Task: estimate the r²SCAN result for an O atom (bonded to 1 In, 1 Ga and 1 Zn; 3.66 Å from the defect) at interstitial H (charge +1; as a hydroxyl; nearest metals Zn at 2.5 Å, In at 2.6 Å, Ga at 3.0 Å, In at 3.0 Å and In at 3.2 Å) in amorphous InGaZnO4 (remark: such values missed their lab check; a learned potential made the glass; includes a lasting rearrangement of the glass).
Answer: ¹⁷O quadrupole coupling constant (C_Q) 3.68 MHz and electric-field-gradient (EFG) asymmetry η 0.74

Task: estimate the transition-state theory on rev-vdW-DF2//r2SCAN+rVV10 result for the reaction O-H* + Ru(dmbd)(CO)3 → O-Ru(CO)3(dmbd·H)* (Ru(dmbd)(CO)3 = tricarbonyl(2,3-dimethylbutadiene)ruthenium) on wz-CoO(0001) with 5.7 bridging OH nm⁻², as a model of the native oxide on cobalt (1.40 nm² cell, gas at 10 Pa) (remark: this method missed its lab check on sticking probabilities; a lower path may exist; this method nearly closes the oxide's gap; with estimated vibrations).
Answer: log10(k/s⁻¹) from the adsorbed state at 250 °C -2.9

Task: estimate the r2SCAN with semicore states result for an O atom (bonded to 1 In and 2 Ga at 1.85 to 2.15 Å) in amorphous In-Ga-Zn oxide (In:Ga:Zn = 2:2:1) (defect-free, quenched sample 5) (remark: such values missed their lab check; a learned potential made the glass).
Answer: ¹⁷O quadrupole coupling constant (C_Q) 5.47 MHz

Task: estimate the HSE06 (relaxed in HSE06) result for N on O's site in amorphous In-Ga-Zn oxide (In:Ga:Zn = 1:1:4) (at an O site originally bonded to Zn at 1.99 Å, Zn at 2.03 Å, Zn at 2.04 Å, Zn at 2.09 Å, Fermi level at the conduction band minimum, against ½N2 and ½O2) (remark: a learned potential made the glass; not checked against measurements, and a related check on crystals missed; one site in one model).
Answer: charged-state formation energy (q = +1) 5.58 eV, charged-state formation energy (q = 0) 4.65 eV and charged-state formation energy (q = -1) 3.54 eV

Task: estimate the r2SCAN with a full core hole result for an O atom (neighbours Ga at 2.01 Å (which has 6 O), In at 2.17 Å (6 O), Zn at 2.22 Å (5 O), In at 2.26 Å (5 O)) in amorphous InGaZnO_x (In/Ga/Zn molar ratio 2/1/2) (defect-free, quenched sample 4, 1 eV broadening, energy scale calibrated to ZnO's measured peak) (remark: not checked against measurements; a learned potential made the glass).
Answer: oxygen K-edge photoabsorption cross section at peak 1 of 3 1.03 Mb, O K-edge XANES peak height (absolute cross section, 2nd of 3 peaks) 0.85 Mb and O K-edge absorption cross section at the 3rd of 3 peaks 0.35 Mb

Task: estimate the transition-state theory on r2SCAN-D4//PBE0-D3(BJ) result for the gas-phase reaction P(NEt2)3 → P(NHEt)(NEt2)2 + C2H4 (remark: not checked against measurements).
Answer: base-10 logarithm of the high-pressure limiting rate constant (in s⁻¹) at 200 °C -17.2, base-10 logarithm of the high-pressure limiting rate constant (in s⁻¹) at 300 °C -11.9 and base-10 logarithm of the high-pressure limiting rate constant (in s⁻¹) at 400 °C -8.1

Q: What does transition-state theory on optB88-vdW//r2SCAN+rVV10 give for the reaction [C4H10N]* + MoCl5 → Cl* + [C4H10N]MoCl4 at a full inhibitor layer of butylamine (bound by BuNH2 → C4H10N* + ½ H2; 5.6 per nm²) on bare TiN(100) surface (1.78 nm² cell, gas at 10 Pa) (remark: not checked against measurements; from a constrained structure, not a true saddle; in the adsorbed product the ligand only bridges to the surface; the adsorbed precursor is ionized, so this holds only at about one per cell; the separated products may be too high; the top may be a constrained point on the way into the layer; with estimated vibrations)?
A: The log10 of the site-normalised net rate (s⁻¹) at 250 °C, parallel reactions not considered is 3.0, the log10 of the site-normalised net rate (s⁻¹) at 400 °C, parallel reactions not considered is 2.5 and the log10 of the site-normalised net rate (s⁻¹) at 550 °C, parallel reactions not considered is 1.9.

Task: estimate the rev-vdW-DF2 result for the reaction cyclo[CCCH2CH2CCHCHCH2]* → cyclo[CCCH2CHCCHCHCH2]* + H* on Rh(211) (remark: this method missed its lab check).
Answer: forward activation barrier from the adsorbed reactant 0.61 eV

Q: What does r2SCAN+rVV10 with PBEsol's Born charges and ε∞ give for anatase TiO2 co-doped with 1 Zn and 1 W on Ti sites per 8 formula units (lowest arrangement found, stress-free, space group P-42m, the ideal anatase cell's axes a ≤ b, single domain at 0 K and fixed strain) (remark: this method missed its lab check)?
A: The b-axis large-signal dielectric constant κ for a ±1 MV/cm field swing is 49.0, the P_ind along b at 1 MV/cm is 4.25 μC/cm2 and the stored energy density at 1 MV/cm along the b axis is 2.11 J/cm³.

Task: estimate the harmonic transition-state theory on RPBE//rev-vdW-DF2 result for the reaction SiCH2CHCH2* → CH2CHCH2* + Si* on Si-terminated MnP-type RhSi(011) (axes b < a < c) (remark: no saddle was found on the path).
Answer: base-10 logarithm of the forward reaction rate constant in s⁻¹ at 200 °C 10.8, base-10 logarithm of the forward reaction rate constant in s⁻¹ at 300 °C 11.4, base-10 logarithm of the forward reaction rate constant in s⁻¹ at 400 °C 11.8 and log10 of the reverse rate constant in s⁻¹ at 300 °C, per site at unit coverages 11.6

Q: What does harmonic transition-state theory on RPBE//rev-vdW-DF2 give for MoO(H2O)N* → MoON* + H2O* on the Mo/N-terminated β-Mo2N(001) surface?
A: The base-10 logarithm of the forward reaction rate constant in s⁻¹ at 200 °C is 7.7, the base-10 logarithm of the forward reaction rate constant in s⁻¹ at 300 °C is 8.6, the base-10 logarithm of the forward reaction rate constant in s⁻¹ at 400 °C is 9.3 and the log10 of the reverse rate constant in s⁻¹ at 300 °C, per site at unit coverages is 10.6.

Task: estimate the HSE06 on r2SCAN geometries result for SiGe:Sn (F-43m, [Sn] = 1.5×10²¹ cm⁻³, 6.25% of the Si sublattice) (ordered alloy, periodic array of neutral dopants, at the undoped r2SCAN lattice, no spin-orbit coupling) (remark: not checked against measurements).
Answer: energy of the L valley above the CBM (undoped) 0.426 eV and L-valley energy relative to the conduction band edge (doped minus undoped) 0.042 eV

Task: estimate the r2SCAN+rVV10 result for a free-standing (101) film of 6 cation layers cut from polar orthorhombic (Pca21) Hf0.5Zr0.5O2 (polar axis c, Hf and Zr in alternate planes, with 1 × (OH⁻ added on the positive face and H⁺ added on the negative face) per 37 Å² cell) (remark: not checked against measurements).
Answer: ⟨d_bond⟩ in cation layer 1 from the P+ face 2.076 Å, ⟨d_bond⟩ in cation layer 2 from the P+ face 2.169 Å, ⟨d_bond⟩ in cation layer 3 from the P+ face 2.151 Å, ⟨d_bond⟩ in cation layer 4 from the P+ face 2.141 Å, ⟨d_bond⟩ in cation layer 5 from the P+ face 2.134 Å and ⟨d_bond⟩ in cation layer 6 from the P+ face 2.071 Å

Task: estimate the HISS + transition-state theory with r2SCAN prefactors result for hydrogen interstitial (H_i) in a-In-Ga-Zn-O with In:Ga:Zn = 4:1:1 (mean over samples) (remark: a learned potential made the glass; the activation energy is too high, to judge by measurements).
Answer: log10(D [cm²/s]) (q = +1, T = 100 °C) -21.4, log10(D [cm²/s]) (q = +1, T = 200 °C) -17.2, log10(D [cm²/s]) (q = +1, T = 300 °C) -14.4 and log10(D [cm²/s]) (q = +1, T = 400 °C) -12.4

Q: What does rev-vdW-DF2//r2SCAN+rVV10 give for the reaction MoO2Cl2 → MoO2Cl* + Cl* at a full inhibitor layer of 1-hexyne (bound by BuCCH → C6H9* + ½ H2; 5.9 per nm²), less one molecule per cell, on clean (110) facet of Mo (1.54 nm² cell) (remark: not checked against measurements; from a constrained structure, not a true saddle; the top may be a constrained point on the way into the layer)?
A: The transition-state energy referenced to the reactants at infinite separation is 0.09 eV.

Q: What does HSE06 (partly with r2SCAN force constants) + T-matrix and Boltzmann transport give for O on C's site in C (Fd-3m) (neutral, 2 unpaired electrons, 1e20 defects/cm³) (remark: the same calculation in r2SCAN missed its lab check; leaves out scattering by the defect's spin or reorientation; from a small supercell, whose images affect the defect strongly)?
A: The κL (300 K, boundary MFP 20 nm) is 64.3 W/m·K, the κL (300 K, boundary MFP 100 nm) is 176 W/m·K and the κL (300 K, boundary MFP 1000 nm) is 388 W/m·K.

Q: What does transition-state theory on ωB97M-V//r2SCAN+rVV10 (no better than guessing on published processes) give for the initial uptake of tricarbonyl(trimethylenemethane)ruthenium after the inhibitor (dimethylamino)trimethylsilane (100 Pa; a full layer wherever it stays) on Si0.5Ge0.5(100)-(2×1), with one H on each dimer atom versus amorphous SiO2 with 4.1 OH per nm² (precursor at 10 Pa) (remark: r2SCAN+rVV10 missed its lab check on sticking probabilities; first steps on ideal surfaces, not a film's selectivity; one patch of a glass that a learned potential made; the limits are for a further step that takes 1 s or no time; the reference surface relaxed to a lower form; the slab has a lower form; this approach missed its lab check on selectivity; uptake on H-terminated SiGe is rough; uptake on SiO2 is rough)?
A: The lower limit of [log10 R_uptake(H-terminated SiGe) − log10 R_uptake(SiO2)] at 150 °C is 11.7, the lower limit of [log10 R_uptake(H-terminated SiGe) − log10 R_uptake(SiO2)] at 250 °C is 9.6, the upper bound of the log10 uptake rate on hydrogen-terminated SiGe relative to SiO2 at 150 °C is 13.5 and the upper bound of the log10 uptake rate on hydrogen-terminated SiGe relative to SiO2 at 250 °C is 11.1.

Task: estimate the r2SCAN+rVV10//rev-vdW-DF2 result for *SiHCl → *SiCl + *H on the Co/Si-terminated CoSi2(110) facet (remark: not checked against measurements).
Answer: reaction energy with each species adsorbed separately -0.69 eV

Q: What does LDA give for tetragonal (P42/nmc) Hf0.5Zr0.5O2 with Al on 6.25% of the cation sites and compensating vacancies on 1.56% of the O sites (clamped to the polar phase's (001) plane at -1% biaxial strain, in its own lowest orientation, one quasi-random Hf15Zr15Al2O63 cell) (remark: not checked against measurements)?
A: The mean high-frequency relative permittivity is 5.25.

Q: What does r2SCAN+rVV10 give for the reaction Si2H6(g) + H* → SiH3* + SiH4(g) (exchange with a surface group; the molecule's Si atom gives one of its own H atoms to the leaving group, and takes the surface's) at a surface Si atom on H-covered Si(001)-2×1, with one P atom just under the site (2.36 nm² cell)?
A: The lower-bound estimate of the transition structure's imaginary frequency is 56 cm^-1.

Task: estimate the GGA-PBEsol result for vacancies created by randomly removing Zr atoms in zirconium trialuminide (Pm-3m) (5.8 per 100 lattice sites, or 23% of the Zr sites).
Answer: typical Zr–Zr NN distance 4.01 Å, typical separation of Zr from its nearest Al neighbour 2.84 Å and typical Al–Al NN distance 2.78 Å

Q: What does r2SCAN+rVV10 give for the etch step (*Si)SiF3 + *Ge-F → *Si + *Ge + SiF4(g) (SiF4 leaving, with a neighbour's F; once the site has reacted with 2 F2) on Si0.5Ge0.5(100)-(2×1) surface, each dimer atom capped by one F (at a site where one Si atom starts bonded to F at 1.56, F at 1.59, F at 1.60, Si at 2.34 Å, 1.22 nm² cell) (remark: one random arrangement of the alloy)?
A: The ΔZPE of the barrier is -0.02 eV and the zero-point vibrational energy correction to the reaction energy, final state the separated products is -0.02 eV.

Task: estimate the r2SCAN+rVV10//rev-vdW-DF2 result for the reaction SiH2I* → SiH2* + I* on Co/Si-terminated CoSi(100) (remark: not checked against measurements; the slab's lower magnetic state isn't used).
Answer: reaction energy with each species adsorbed separately 0.15 eV

Q: What does ωB97M-V//ωB97X-D3(BJ) give for gaseous HNSi (name: iminosilylene)?
A: The E(cation, optimized) − E(cation, neutral geometry) is -0.27 eV.

Q: What does r2SCAN+rVV10 give for polar orthorhombic (Pca21) ZrO2 with Ba on 3.12% of the cation sites and compensating vacancies on 1.56% of the O sites (stress-free, one quasi-random Zr31BaO63 cell)?
A: The CN_eff(Ba) is 7.0, the mean bond length around Ba is 2.599 Å, the CN_eff(Zr) is 6.6, the mean bond length around Zr is 2.143 Å, the CN_eff(O) is 3.3 and the mean bond length around O is 2.143 Å.

Q: What does GGA-PBEsol give for As substituting for Si at the (113) twin boundary in C54 TiSi2 (one solute atom per 0.72 nm², with a the shortest axis and c the longest) (remark: not checked against measurements; the fracture surfaces are metastable)?
A: The Δ(2γ_int) per solute atom in the Rice-Wang model, solute at its most stable site on either fracture surface (negative = embrittling) is -0.97 eV.

Q: What does scalar-relativistic r2SCAN give for a two-atom system of uncharged Li and Mg in free space (lowest electronic state found, head-on collision, by centre-of-mass energy) (remark: not checked against measurements)?
A: The minimum internuclear distance at a collision energy of 1000 eV is 0.1891 Å and the minimum internuclear distance at a collision energy of 3000 eV is 0.0979 Å.

Task: estimate the r2SCAN+rVV10 result for wurtzite Al0.83Sc0.17N with Y on 8.33% of the cation sites (stress-free, one quasi-random Al36Sc8Y4N48 cell) (remark: not checked against measurements).
Answer: unit-cell dimension a 3.245 Å and c 5.033 Å

Q: What does HSE06 on r2SCAN geometries give for an O atom (bonded to 4 Zn; 2.49 Å from the defect) at an O vacancy holding one H (charge +1; as H on metal; the missing O was bonded to 1 In and 3 Zn; nearest metals Zn at 1.9 Å, In at 2.1 Å, Zn at 2.3 Å, Zn at 2.8 Å and Zn at 3.2 Å) in a-In-Zn-O (cation ratio In:Zn = 1:3) (remark: such values missed their lab check; a learned potential made the glass)?
A: The ¹⁷O quadrupole coupling constant (C_Q) is 2.97 MHz.

Task: estimate the LAK on r2SCAN geometries result for a Zn atom (bonded to 4 O at 1.92 to 1.97 Å) in amorphous InGaZnO_x (In/Ga/Zn molar ratio 1/1/2) (defect-free, quenched sample 5) (remark: such values missed their lab check; a learned potential made the glass).
Answer: ⁶⁷Zn NQCC (C_Q) 24.7 MHz

Task: estimate the rev-vdW-DF2 result for the reaction SiI3* → SiI2* + I* on Si-terminated TiSi(210) (axes b < c < a) (remark: this method missed its lab check; an adsorbate has partly split; further bonds break past the saddle).
Answer: forward activation barrier from the adsorbed reactant 0.05 eV

Task: estimate the HSE result for interstitial C near the interface of SiO2 on 4H-SiC(11-20) (2.2 Å into the amorphous SiO2 from interface 1, bonded to 1 O + 1 Si at charge +2, bonded to 1 O + 2 Si at charge -2) (remark: one site in one model; this method missed its lab check).
Answer: Fermi contact coupling of 17O at the atom carrying the most spin, charge state +1 -28.6 MHz